Calculated properties

When the reaction O-H* + SiH2(NEt2)2 → O-SiH2(NEt2)* + HNEt2 (SiH2(NEt2)2 = bis(diethylamino)silane) at a full inhibitor layer of (dimethylamino)trimethylsilane (bound by SiMe3(NMe2) + H* → SiC3H9* + C2H7N; 2.8 per nm²), less one molecule per cell, on amorphous SiO2 with 4.1 OH per 100 Å² of surface (1.45 nm² periodic slab model) is calculated with r2SCAN+rVV10 (remark: one patch of a glass that a learned potential made; the slab has a lower form), the transition-state Bader charge of the reacting O atom is -1.57 e, the transition-state Bader charge of the reacting H atom is 0.53 e, the transition-state Bader charge of the reacting Si atom is 2.98 e and the transition-state Bader charge of the reacting N atom is -1.39 e.